We ran DFT-PBE on ordered CdTe0.25S0.75 (No. 221) (remark: doubtful: it includes the strain energy of another functional's geometry) and found that its CdTe–CdS mixing energy (Fm-3m endmembers as reference) is 75.96 meV per atom.